Simulation summary

[DFT-r2SCAN] amorphous InGaZnO4, Ga atom (neighbours O at 1.79, 1.85 and 1.90 Å; nearest metal Ga at 3.00 Å; 1.89 Å from the defect) with the most spin in its sphere at an O vacancy (charge +1; the missing O was bonded to 1 In, 1 Ga and 2 Zn; nearest metals Ga at 1.9 Å, Zn at 2.2 Å, Zn at 2.3 Å, In at 2.4 Å and Zn at 3.3 Å) (remark: not checked against measurements; a learned potential made the glass; it may ionize in a larger cell; this method's Ga and In couplings were 30 to 70% too small in two measured radicals; the isotropic part lacks core polarization; this form is never the stable one in HSE06): isotropic component of the ⁶⁹Ga hyperfine coupling tensor = 1579 MHz, smallest-magnitude principal value of the ⁶⁹Ga hyperfine tensor = 1515 MHz, intermediate-magnitude ⁶⁹Ga A-tensor principal component = 1517 MHz, principal value of A(⁶⁹Ga) with the largest magnitude = 1706 MHz